Crystal; Space group; Case; Theory; Remark; Result; measured
GaAlO3; R3m; -; MACE-MPA-0 (machine-learned potential); without LO-TO splitting; highest-frequency Γ mode without LO–TO splitting 731 cm-1; -
ZnCuO2; P-4m2; -; DFT (LDA); -; "density of states within about 0.4 eV of the Fermi energy 0.694 states/eV per atom; spin polarization near E_F -29.79 %; maximum atom-resolved spin moment 0.418 μB"; -
4H-GeC; P63mc; started as P63mc (form 2); PET-MAD-S 1.6+D3(BJ) (machine-learned potential); -; bulk modulus K 184 GPa; -
Mo3W4; C2/m; -; DFT-PBE; doubtful: it includes the strain energy of another functional's geometry; E_f 0.01 eV/atom; -
HfSiC2; R3m; +0.75% biaxial strain in the (0001) plane; DFT-PBE; -; "a-axis lattice constant 3.335 Å; unit-cell edge length c 16.73 Å; density 7.132 g cm⁻³; mean nearest-neighbor separation 1.980 Å; min. Hf–1NN distance 2.114 Å; longest Hf bond length in the first coordination shell 2.221 Å"; -
δ-MgB2H8; -; -; HSE06@PBE; -; theoretical smallest direct gap 6.627 eV; -
Nb2Ba4O9; P-3m1; -; DFT-r2SCAN; -; cell volume per atom 16.9 Å³/atom; -
Al2Ga; C2/c; at 8 GPa; DFT-PBEsol; -; "longest Al bond length in the first coordination shell 2.814 Å; volume strain ε_V -8.420 %"; -
ordered Sn0.25Ge0.75S; Pm; -; DFT-PBEsol; -; "a-axis lattice constant 3.903 Å; lattice constant b 7.699 Å; unit-cell edge length c 5.509 Å; density 4.665 g cm⁻³; mean nearest-neighbor separation 2.555 Å; conventional unit-cell parameter β 91.60 °"; -
ordered Ga0.5Al0.5N; P3m1; -; DFT (LDA); -; direction-averaged hole mass m_h (harmonic mean) 0.641 m_e; -
Mo2S3Se; -; sheet, on the lattice of Ge2S3Se; DFT-r2SCAN; -; "mean nearest-neighbor separation 2.456 Å; out-of-plane distance between the outermost atoms 3.283 Å; avg. NN distance at the Mo site (6 neighbors) 2.504 Å"; -
WSbBi; Pmn21; -; PET-OMAD-S (machine-learned potential); doubtful: it relaxed to a cell whose proportions differ from the given one's by over 8%; frequency of the lowest Γ-point optical mode (negative values denote imaginary frequencies) 48.05 cm-1; -
SnCa2PI3; P4/mmm; -; rev-vdW-DF2; -; cell volume per atom 33.5 Å³/atom; -
Pt2NCl; P-4m2; -; PET-OMAD-S (machine-learned potential); -; cell volume per atom 15.0 Å³/atom; -
rutile MgF2; P42/mnm; -; DFT-PBEsol; -; "a-axis lattice constant 4.625 Å; unit-cell edge length c 3.055 Å; density 3.166 g cm⁻³; mean nearest-neighbor separation 1.984 Å"; a = 4.621, c = 3.053 Å, density 3.13 g/cm³ (given as specific gravity)
Ag2ZnSiSe4; I-4; +2% uniaxial strain along [100]; DFT-PBE; -; conduction-band effective mass 0.10 m_e; -